First-principles data

cubic Laves phase Cr<sub>2</sub>Nb, Ir-on-Nb substitution (Ir<sub>Nb</sub>), site fraction 1/8; DFT-LDA; density of states N(E) averaged over approximately E<sub>F</sub> ± 0.4 eV 1.154 states/eV per atom
SrPd2Al (P63/mmc), neutral Al vacancy, 32-atom cell; OFR2; density of states N(E) averaged over approximately E<sub>F</sub> ± 0.4 eV 0.440 states/eV per atom
RuSn<sub>4</sub>Zn (I4/mcm), neutral antisite Ru on the Zn sublattice (Ru<sub>Zn</sub>), periodic cell with 24 atoms; DFT (PBEsol); density of states N(E) averaged over approximately E<sub>F</sub> ± 0.4 eV 0.352 states/eV per atom
Zn3Al2Si3N8 (Pm); DFT (PBEsol); density of states N(E) averaged over approximately E<sub>F</sub> ± 0.4 eV 0.129 states/eV per atom
Au<sub>2</sub>SbSn<sub>2</sub> (Cmc2<sub>1</sub>), Cd-on-Sn substitution (Cd<sub>Sn</sub>) (next to 3 Au and 1 Sb), site fraction 1/12; r2SCAN+rVV10; density of states N(E) averaged over approximately E<sub>F</sub> ± 0.4 eV 0.363 states/eV per atom
O<sub>8</sub>Ti<sub>3</sub>W (Pmm2), neutral O vacancy (V<sub>O</sub>) (site 1 of 6), periodic cell with 24 atoms; r2SCAN meta-GGA; density of states N(E) averaged over approximately E<sub>F</sub> ± 0.4 eV 0.030 states/eV per atom; net spin magnetisation per cell 0.000 μ_B; max. atomic spin moment m<sub>s</sub> 0.000 μ_B
Mo<sub>3</sub>Se<sub>8</sub>V (Pmm2); DFT-LDA; density of states N(E) averaged over approximately E<sub>F</sub> ± 0.4 eV 0.333 states/eV per atom
Cu2ZnAlSe4 (I-42m); DFT (PBEsol); density of states N(E) averaged over approximately E<sub>F</sub> ± 0.4 eV 0.476 states/eV per atom